formula, symmetry, case, method, remark, result
WMoO6, -, "sheet, in-plane ε_xx = ε_yy = +4.5%", PBE, doubtful, longest center-to-vertex distance in the O coordination polyhedron 2.270 Å
TiV2NbO8, "Pmmm, No. 47", +0.8% strain applied along the [100] axis, PBE, -, longest center-to-vertex distance in the O coordination polyhedron 1.995 Å; mean lateral strain ε_lat -0.258 %
SiO2, "Cmcm, No. 63", (100) plane strained biaxially by -0.5%, r2SCAN, -, longest center-to-vertex distance in the O coordination polyhedron 1.614 Å; strain along the (100) plane normal 1.411 %
InScAl2O6, "P21/c, No. 14", (001) plane strained biaxially by -0.5%, PBE, -, longest center-to-vertex distance in the O coordination polyhedron 1.856 Å; strain along the (001) plane normal 0.276 %
HfW2TiO8, "Pmmm, No. 47", (010) plane strained biaxially by -2.4%, r2SCAN, -, longest center-to-vertex distance in the O coordination polyhedron 2.024 Å; strain along the (010) plane normal 1.026 %
Sr2BiTaO6, Pmm2, at 4 GPa, PBEsol, -, longest center-to-vertex distance in the O coordination polyhedron 2.356 Å; volume change -5.710 %
Sr2PtO2S2, Imm2, at 6 GPa, PBE, -, longest center-to-vertex distance in the O coordination polyhedron 2.055 Å; volume change -6.208 %
alpha-Hg2MoO4, "C2/c, No. 15", +2.4% strain applied along the [001] axis, r2SCAN+rVV10, -, longest center-to-vertex distance in the O coordination polyhedron 1.904 Å; mean lateral strain ε_lat -0.868 %
MgZnO2, "Cm, No. 8", (001) plane strained biaxially by -0.75%, PBEsol, -, longest center-to-vertex distance in the O coordination polyhedron 1.991 Å; strain along the (001) plane normal 0.818 %
Hf3GeO8, "Cmmm, No. 65", under an applied pressure of 3 GPa, r2SCAN, -, longest center-to-vertex distance in the O coordination polyhedron 2.533 Å; volume change -1.109 %
MgSn5O6, "Cm, No. 8", under an applied pressure of 5 GPa, r2SCAN+D3(BJ), -, longest center-to-vertex distance in the O coordination polyhedron 2.209 Å; volume change -9.636 %
SnSiO4, "C2, No. 5", (100) plane strained biaxially by +1.5%, PBE, -, longest center-to-vertex distance in the O coordination polyhedron 1.980 Å; strain along the (100) plane normal -0.682 %
LiInSn2O6, "Pmm2, No. 25", (001) plane strained biaxially by -1.5%, PBEsol, -, longest center-to-vertex distance in the O coordination polyhedron 2.281 Å; strain along the (001) plane normal 1.400 %
Ba2BiNbO6, "Amm2, No. 38", under an applied pressure of 5 GPa, r2SCAN, "doubtful: the k-mesh, or the interpolation on it, may be too coarse", longest center-to-vertex distance in the O coordination polyhedron 2.213 Å; volume change -6.061 %
CdMnGeO4, "Imma, No. 74", (001) plane strained biaxially by +1.2%, PBEsol, -, longest center-to-vertex distance in the O coordination polyhedron 2.279 Å; strain along the (001) plane normal -1.287 %
TiSiO4, "P2, No. 3", -1.6% strain applied along the [010] axis, PBEsol, -, longest center-to-vertex distance in the O coordination polyhedron 1.812 Å; mean lateral strain ε_lat 0.055 %
SiGe3O8, Immm, -2% biaxial strain in the (001) plane, PBE, -, longest center-to-vertex distance in the O coordination polyhedron 1.962 Å; strain along the (001) plane normal 0.601 %
Pb2ZrTiO6, "Pmm2, No. 25", (001) plane strained biaxially by -1%, r2SCAN, -, longest center-to-vertex distance in the O coordination polyhedron 2.105 Å
GeSi2O6, "C222, No. 21", (100) plane strained biaxially by +2.4%, r2SCAN, -, longest center-to-vertex distance in the O coordination polyhedron 1.735 Å; strain along the (100) plane normal -2.340 %
MgCd3Zn4O8, Pm, +1.5% uniaxial strain along [001], PBEsol, -, longest center-to-vertex distance in the O coordination polyhedron 2.221 Å; mean lateral strain ε_lat -0.573 %
TiRuIr2O8, "Cmm2, No. 35", -, PBE, -, longest center-to-vertex distance in the O coordination polyhedron 2.041 Å
Ag2PbP2O7, "P-1, No. 2", -2% strain applied along the [100] axis, PBEsol, -, longest center-to-vertex distance in the O coordination polyhedron 1.634 Å
Pb3ZrTi2O9, Pm, +3.6% biaxial strain in the (001) plane, PBEsol, -, longest center-to-vertex distance in the O coordination polyhedron 2.266 Å; strain along the (001) plane normal -2.209 %
Si2N2O, "Cmc21, No. 36", (010) plane strained biaxially by -3%, PBEsol, -, longest center-to-vertex distance in the O coordination polyhedron 1.623 Å; strain along the (010) plane normal 1.256 %
BaPbO2, "Pma2, No. 28", +3% strain applied along the [100] axis, rev-vdW-DF2, -, longest center-to-vertex distance in the O coordination polyhedron 2.249 Å; mean lateral strain ε_lat -0.804 %
HfNbTi2O8, "Pmmm, No. 47", (001) plane strained biaxially by -2.4%, r2SCAN, -, longest center-to-vertex distance in the O coordination polyhedron 2.053 Å; strain along the (001) plane normal 1.069 %
HfZr2TiO8, "Cmm2, No. 35", (001) plane strained biaxially by -4.5%, r2SCAN, -, longest center-to-vertex distance in the O coordination polyhedron 2.118 Å; strain along the (001) plane normal 3.401 %
Sr2PdO3, "Immm, No. 71", -, PBE, -, longest center-to-vertex distance in the O coordination polyhedron 2.066 Å
thenardite (Na2SO4), -, (001) plane strained biaxially by +3%, PBEsol, -, longest center-to-vertex distance in the O coordination polyhedron 1.497 Å; strain along the (001) plane normal -1.236 %
Mg3CdZn4O8, Pm, at 6 GPa, PBE, -, longest center-to-vertex distance in the O coordination polyhedron 2.229 Å; volume change -4.503 %
Ga3AlO6, "Cm, No. 8", (100) plane strained biaxially by +1%, PBE, -, longest center-to-vertex distance in the O coordination polyhedron 2.116 Å; strain along the (100) plane normal -1.126 %
WTiO4, "Pnc2, No. 30", -2.4% strain applied along the [100] axis, PBEsol, -, longest center-to-vertex distance in the O coordination polyhedron 2.071 Å; mean lateral strain ε_lat 0.737 %